Simulation summary

C5H4N2O5Sr [No. 14] / r2SCAN+rVV10 / distance to the next valence band 0.00 eV